With HSE06, we obtain for a Rh dopant on a Hf site in monoclinic HfO2 (P2_1/c) (remark: this charge state isn't settled) a nearest-neighbour distance dNN of Rh (neighbour: O), charge -5 of 1.94 Å and a magnitude of the Rh displacement from its lattice site for defect charge -5 of 1.32 Å. With LAK on r²SCAN geometries, we obtain for a Zn atom (bonded to 4 O at 1.92 to 2.11 Å) in amorphous In-Zn oxide (In:Zn = 1:1) (defect-free, quenched sample 7) (remark: such values missed their lab check; a learned potential made the glass) an electric quadrupole interaction constant C_Q(⁶⁷Zn) of 25.0 MHz. Calculations on the reaction Ti(N(CH3)2)3(Cp)* → Ti(cyclo[CCHCHCHCH])(N(CH3)2)3* + H* on Si/Ti-terminated C54-TiSi2(131) (axes a < b < c) with harmonic transition-state theory on optB88-vdW//rev-vdW-DF2 (remark: the same calculation in rev-vdW-DF2 missed its lab check on barriers; an adsorbate's ring lies on the surface, and has nearly left its metal; the barrier may be too low, as DFT didn't follow the whole path) yield a 200 °C forward rate constant, log10(k/s⁻¹) of 11.6, a 300 °C forward rate constant, log10(k/s⁻¹) of 11.7, a 400 °C forward rate constant, log10(k/s⁻¹) of 11.8 and a log10(k_rev/s⁻¹) at 300 °C, per site at unit coverages of 7.2. Calculations on a vacant La site next to a N dopant on an O site in hexagonal La2O3 (P-3m1) (charge +4, at a 4-fold site of O, C1 symmetry, local vibrational mode: the 3rd highest of 6, mostly of atoms other than the defect's N) with r²SCAN (remark: its lab check passed, but had no case like this) yield a harmonic frequency ω of 1076 cm-1 and a harmonic wavenumber after ¹⁴N → ¹⁵N isotopic substitution at the defect N atom of 1075 cm-1. Calculations on an F atom (bonded to 3 In of the surface) of reacted ClF3 (split into ClF2 (on In and O) and F (on In)) on adsorbate-free In2O3(111) in the bixbyite structure (at a coverage of 0.56/nm²) with r²SCAN ΔSCF on r²SCAN+rVV10 geometries (remark: its lab check passed, but had no case like this; other products may be lower) yield a F 1s binding energy (referenced to the vacuum level of the adsorbate-free surface, calibrated to one measured line) of 689.66 eV. Calculations on a C atom (in C3CoNO4; bonded to O and Co) of reacted Co(CO)3(NO) (split into C2CoNO3 (on Ir) and CO (on Ir and O)) on Ir(111)-(2×2)-O (θ = 1/4, fcc sites) (at a coverage of 0.98/nm²) with PBEsol ΔSCF on r²SCAN+rVV10 geometries (remark: its lab check passed, but had no case like this; other products may be lower) yield a C 1s binding energy (referenced to the Fermi level, calibrated to one measured line) of 286.09 eV. With r²SCAN ΔSCF on HSE06 geometries, we obtain for an N atom (bonded to 3 Si at 1.74 to 1.80 Å; 3.4 Å from the defect's centre; 2.5 Å into the amorphous Si3N4 from the interface) at an N vacancy (charge -1; 3.2 Å into the amorphous Si3N4 from the interface) in a stack of Si3N4 on Si(001) (remark: atoms' shifts narrowly missed their lab check; one small model of the interface) a N 1s binding energy shift relative to the average inside the defect-free amorphous Si3N4 of -1.07 eV. Calculations on W on the Si sublattice at the C-terminated core of the Frank partial dislocation of vacancy character in SiC (P6_3mc) (4H polytype, b = 1/4[0001], line direction ⟨11-20⟩, fault plane (0001), lowest-energy core found, one defect every 12.3 Å along the line) with r²SCAN (remark: not checked against measurements) yield a +1/0 charge-state transition energy at the dislocation core, referenced to the bulk valence band edge of 1.07 eV, an ε(+2/+1) − E_VBM in the bulk of 0.77 eV and an ε(+1/0) − E_VBM in the bulk of 1.34 eV. Calculations on interstitial N in HfZrO4 (Pc) (net spin 1 μB at charge +4 and 0 μB at charge +3, in a metastable form at charge +3) with r²SCAN (remark: one charge is never the lowest (negative U); one charge would lose its carrier to a band; the host also self-traps holes; from an extrapolated curve; such barriers missed their lab check, and real ones can be far lower) yield a classical thermal barrier for hole capture from the 1D configuration-coordinate model, starting charge state +3 of 0.48 eV and a Marcus barrier for hole capture in charge state +3 of 0.48 eV. With rev-vdW-DF2, we obtain for an ordered monolayer of the carboxylic acid C11H5F17O2 (R-COOH → RCOO* + H*, R = 1H,1H,2H,2H-perfluorodecyl, H* on a surface anion) on uncovered (110) surface of GeO2 with the rutile structure (molecules packed at 3.74 per nm², 2 to a cell) (remark: this kind of calculation missed its lab check; sensitive to the slab's thickness) a d_SAM (top uncoated-surface atom to top adsorbate atom, excl. H) of 14.8 Å. Calculations on a substrate-free ZrO2 film 6 cation layers thick, cut parallel to the (110) plane of the tetragonal P42/nmc crystal (indices for (a, b, c) = (3.6, 3.6, 5.2) Å, 1 NH3(ads) per 26 Å² on each side) with LDA on r²SCAN+rVV10 geometries (remark: not checked against measurements; the bare film is only metastable; it may have no barrier to the lower form; only metastable) yield an average adsorption energy E_ads per NH3 molecule, referenced to the clean slab (negative if favourable) of -1.685 eV. With r²SCAN, we obtain for a H interstitial defect next to Si on a lattice site in C (Fd-3m) (N↑ − N↓ equivalent to 1 μB at q = 0 and 0 μB at q = -1, higher-lying local minimum at q = -1) (remark: the pair isn't bound at some charges; such energies were too low in their lab check) a vertical PL energy, conduction band electron captured by the defect at q = 0 of 0.97 eV, a vertical optical transition energy for electron ionization at q = -1 of 1.24 eV, a photon energy of vertical emission on hole capture at charge -1, if radiative of 3.12 eV and a vertical valence-band-to-defect transition energy, initial charge 0 of 3.39 eV. Calculations on a N dopant on an O site next to a Ga dopant on a Zn site in wurtzite ZnO (P6_3mc) (minimum-energy configuration at every charge state) with HSEsol (remark: not checked against measurements) yield a (+/0) charge transition level above the VBM of 0.50 eV, a pressure coefficient of ε(+1/0) − EV of -14 meV/GPa and a pressure coefficient of EC − ε(+1/0) of 29 meV/GPa. Calculations on a-Ta72Si18C10 (liquid-quenched, without atomic vibrations) with r²SCAN + Kubo-Greenwood on PBEsol geometries (remark: this method missed its lab check on glasses; a learned potential made the glass) yield a residual resistivity ρ0 of 181 μΩ cm. With r²SCAN+rVV10, we obtain for a single CuInP2S6-type layer of AgGaP2Se6 (relaxed from a polar start) (remark: it has no polar well) a cell parameter a of 6.371 Å. With LAK on r²SCAN geometries, we obtain for a Ga atom (bonded to 4 O; 3.56 Å from the defect) at an O vacancy (charge +2; the missing O was bonded to 1 In and 2 Ga; nearest metals In at 2.3 Å, Ga at 2.3 Å, Ga at 2.4 Å, In at 2.9 Å and In at 3.4 Å) in amorphous indium gallium zinc oxide with an atomic ratio of In:Ga:Zn = 3:2:1 (remark: such values missed their lab check; a learned potential made the glass; includes a lasting rearrangement of the glass) a nuclear quadrupole coupling constant C_Q of ⁷¹Ga of -17.6 MHz. Calculations on a surface Si atom (bonded to 3 Ge, and to O of the adsorbate; 4.4 Å below the adsorbate-free surface's top heavy atom) beside reacted O3 (split into 3 × O (on Si)) on pristine Si0.5Ge0.5(100) with buckled dimers in a p(2×2) arrangement (at a coverage of 0.82/nm²) with r²SCAN ΔSCF on r²SCAN+rVV10 geometries (remark: one random arrangement of the alloy; other products may be lower) yield a Si 2p3/2 binding energy (referenced to the vacuum level of the adsorbate-free surface, calibrated to one measured line) of 105.08 eV, a XPS chemical shift of Si 2p3/2 from the substrate component of 0.87 eV, a Si 2p3/2 BE shift from the substrate line (initial-state part only) of 0.58 eV and a relaxation contribution to the Si 2p3/2 chemical shift with respect to the substrate peak of 0.29 eV. Calculations on a suspended (11-20)-oriented film, 0.68 nm in thickness, of Ru (P6_3/mmc) (slab of 5 atomic layers, ordered Cl adlayer (5 atoms/nm²) on the top surface) with RPBE on rescaled r²SCAN geometries (remark: functionals differ widely on its moments) yield a largest local magnetic moment on any atom of 0.49 Bohr magnetons, a lowest signed atom-resolved magnetic moment (positive along the largest moment) of -0.37 Bohr magnetons and a net magnetic moment per 11-atom cell (sum of atomic moments) of 0.28 Bohr magnetons. With HSE06 on r²SCAN geometries, we obtain for a Zn atom (bonded to 4 O; to 5 O without the defect; 2.42 Å from the defect) at interstitial H (charge -1; as H on metal; nearest metals Zn at 1.6 Å, In at 1.9 Å, Zn at 2.4 Å, Zn at 2.5 Å and Ga at 2.9 Å) in amorphous In-Ga-Zn oxide (In:Ga:Zn = 2:1:3) (remark: such values missed their lab check; a learned potential made the glass; usually not the lowest form at this charge) an electric quadrupole interaction constant C_Q(⁶⁷Zn) of 21.0 MHz. Calculations on a B dopant on a Se site in zinc-blende ZnSe (F-43m) (defect conc. 1E20/cm3, q = -1, 2 unpaired e⁻, excl. free-carrier scattering) with PBEsol (partly with r²SCAN force constants) + T-matrix and Boltzmann transport (remark: the same calculation in r2SCAN missed its lab check on dopants that give free carriers; the defect's scattering is probably a little low; leaves out scattering by the defect's spin or reorientation; from a small supercell, whose images affect the defect strongly) yield a 200 K lattice thermal conductivity of 19.9 W/m·K, a 400 K lattice thermal conductivity of 10.4 W/m·K and a 600 K lattice thermal conductivity of 6.77 W/m·K. Calculations on the reaction Si-C + H2S → Si-SH + H-C of one molecule with one Si-C bond in amorphous SiOCN containing 11 atomic percent hydrogen (modeled as Si40O40N18C10H14) (typical bond, 1.88 Å, Si bonded to 2 O, 1 N, 1 C, leaving C to 4 Si at 105°, 111° and 122° from the bond) with rev-vdW-DF2 on r²SCAN+rVV10 geometries (remark: the same calculation in r2SCAN+rVV10 missed its lab check on reaction energies; the glass is a bond-switching model) yield a ΔEr with respect to the isolated gas molecule and the empty glass host (exothermic if < 0) of 0.92 eV. With DD-PBE0 on HSE06 geometries, we obtain for S on a lattice site next to Ga on a lattice site in diamond-cubic Ge (at the measured lattice, charge 0, spin 1/2, about C3v symmetry, nucleus: Ge with 4 Ge at 2.45 to 2.46 Å, 3.94 Å from the atom with the most spin, mean of 6 alike) (remark: the cell is far too small for this state; sensitive to the k-mesh) a Voronoi spin population of the atom of 0.015 electrons. With HSE06 on r²SCAN+rVV10 geometries, we obtain for an α-In2Se3-type single layer of AlInSe2Te whose five atomic planes run Se, Al, Te, In, Se from the bottom up (geometry optimized from a polar guess, CN 4 metal at the bottom and CN 6 metal at the top) (remark: not checked against measurements; another form is lower than the polar one) an out-of-plane 2D polarization (positive upward) of -12.53 pC/m and a change in electrostatic potential from the vacuum below to the vacuum above of -1.416 V. Calculations on an O3≡Si• dangling bond near the SiO2/Si0.75Ge0.25(110) interface, with the Si0.75Ge0.25 pseudomorphically strained to Si (4.3 Å into the amorphous SiO2 from interface 2, total charge 0, reaction: Si-H → bare Si + H on a nearby anion) with r²SCAN (remark: one path at one site in one model; the products have a lower arrangement; only H's modes are counted; the same calculation in HSE06 missed its lab check) yield a ΔE_ZPE‡ (forward, H) of -0.094 eV, a ΔE_ZPE‡ (forward, D) of -0.066 eV, a ZPE(transition state) − ZPE(final state) for hydrogen of -0.159 eV, a zero-point energy correction to the reverse barrier for deuterium of -0.112 eV, a reaction-energy shift from zero-point motion for ¹H of 0.065 eV and a change in reaction energy due to zero-point energy, deuterated of 0.046 eV.